Simulation summary

r2SCAN run on Sn4Co (P4/nbm), biaxially strained by +1% in the (001) plane, cell otherwise fixed finished: ⟨σ∥⟩ (tension positive) = 1.811 GPa
PBEsol run on In4Fe3Mn (P4/mmm) finished: frequency of the lowest Γ-point optical mode (negative values denote imaginary frequencies) = 57.20 cm^-1
PET-OMat-S (machine-learned potential) run on Ni5V (Cmmm) finished: cell volume per atom = 11.0 Å³/atom
PET-OMAD-S (machine-learned potential) run on Ti3Zr3C2N4 (Pmm2), +2.4% axial strain along [010] at fixed cross-section finished: strain energy = 9.011 meV/atom, σ_uniaxial (tensile > 0) = 10.57 GPa
PBEsol run on CuCoNiW (F-43m) finished: ΔHf = 0.11 eV atom⁻¹
optB88-vdW run on BiAuTe (C2/c) (remark: doubtful: it includes the strain energy of another functional's geometry) finished: ΔHf = -0.10 eV atom⁻¹
rVV10 run on C4H8N10O8 (P-1), biaxially strained by +3% in the (001) plane, cell otherwise fixed finished: strain energy = 2.513 meV/atom, ⟨σ∥⟩ (tension positive) = 1.249 GPa
PBEsol run on Sc4HfCd5 (P4/mmm) finished: C33 = 96.80 GPa, C44 = 66.38 GPa, Hill-averaged Poisson ratio = 0.315, polycrystalline P-wave velocity = 4.186 km/s, polycrystalline transverse sound velocity = 2.178 km/s, ΘD (elastic) = 263.1 K
PBEsol run on MoInN2 (R-3m) finished: lattice parameter a = 2.966 angstrom, unit-cell parameter c = 19.99 angstrom, volumetric mass density = 7.808 g/cm³, nearest-neighbor distance averaged over all atoms = 2.242 angstrom
r2SCAN run on CoAl2Ru2 (R3m), lattice parameters set to Ru2Rh2Co values finished: D(E) averaged from about 0.2 eV below to about 0.2 eV above EF = 0.660 states/eV per atom, spin polarisation near the Fermi level = -8.83 %, maximum atom-resolved spin moment = 1.599 μ_B
PBEsol run on AlPtFe (P63/mmc) (remark: without LO-TO splitting) finished: highest-frequency Γ mode without LO–TO splitting = 345 cm^-1
rMGGAC run on C4H11NO2S (Pmn21) finished: calculated energy band gap = 7.32 eV
r2SCAN run on RuKO3 (R-3) finished: calculated energy band gap = 0.00 eV
HSE06+D3(BJ) run on C14H4Cl6N4 (P-1) finished: calculated minimum direct energy gap = 3.322 eV, G_VRH = 5.95 GPa, E_Hill = 15.26 GPa, Hill-averaged Poisson ratio = 0.282
PBE0 run on GaAlLi2K4P4 (I222) finished: calculated energy band gap = 3.16 eV
r2SCAN+D3(BJ) run on IrLi2Br2Cl4 (P-1), (001) in-plane biaxial strain of +1% finished: cell volume per atom = 21.8 Å³/atom
MACE-MPA-0 (machine-learned potential) run on CoMoV3Ti3 (R3) finished: cell volume per atom = 14.2 Å³/atom
BEEF-vdW run on Ni2Se3S (Cm) finished: D(E) averaged from about 0.4 eV below to about 0.4 eV above EF = 0.483 states/eV per atom
PBEsol run on Rh3TiCa2 (R-3m) finished: ΔHf = -0.49 eV atom⁻¹
r2SCAN run on SnRhTe (P21/c), (010) in-plane biaxial strain of +3% finished: strain energy = 23.50 meV/atom, ⟨σ∥⟩ (tension positive) = 5.316 GPa
HSE06 run on IrMn3 (Pm-3m) finished: calculated energy band gap = 0.00 eV [experiment: band gap 0 eV (L12 (AuCu3 type), metallic, no gap)]
MACE-MPA-0 (machine-learned potential) run on AlHg2Cu5 (I4/mmm) finished: C44 = 51.65 GPa, Hill-averaged Poisson ratio = 0.387, polycrystalline P-wave velocity = 3.597 km/s, polycrystalline transverse sound velocity = 1.544 km/s, ΘD (elastic) = 212.3 K
HSE06 run on BAlPSb (P-4m2) (remark: doubtful) finished: calculated minimum direct energy gap = 0.307 eV
LDA run on CsTlCl3 (Pm-3m) finished: cell volume per atom = 31.2 Å³/atom
vdW-DF-cx run on C32H30O8S2 (P-1), pressurized to 1 GPa finished: calculated energy band gap = 0.71 eV
SevenNet-l3i5+D3(BJ) (machine-learned potential) run on BeFeSi (I4mm) (remark: without LO-TO splitting) finished: highest-frequency Γ mode without LO–TO splitting = 550 cm^-1
MACE-MPA-0 (machine-learned potential) run on SnIn3Au2Cu2 (Pmm2) finished: cell volume per atom = 20.3 Å³/atom
N12 run on MoTaCr2C4 (Pmm2), +0.75% uniaxial strain parallel to [010] finished: D(E) averaged from about 0.2 eV below to about 0.2 eV above EF = 0.502 states/eV per atom
PET-OMAD-S (machine-learned potential) run on AgSe (I4/m), -2.4% uniaxial strain along [001] finished: cell volume per atom = 23.5 Å³/atom
PBEsol run on Al (Pa-3) finished: volumetric mass density = 2.655 g/cm³, nearest-neighbor distance averaged over all atoms = 2.688 angstrom, lattice parameter a = 5.130 angstrom, average nearest-neighbor distance at the 7-coordinate Al site = 2.748 angstrom [experiment: Al (phase not stated): density 2.7 g/cm³ (4.2 K, 99.7% purity)]
r2SCAN run on Al2Pt2LaMg (P-3m1) finished: lattice parameter a = 4.378 angstrom, unit-cell parameter c = 7.164 angstrom, volumetric mass density = 8.481 g/cm³, nearest-neighbor distance averaged over all atoms = 2.711 angstrom
HSEsol run on WRuCoSi3 (Pmm2) finished: calculated energy band gap = 0.00 eV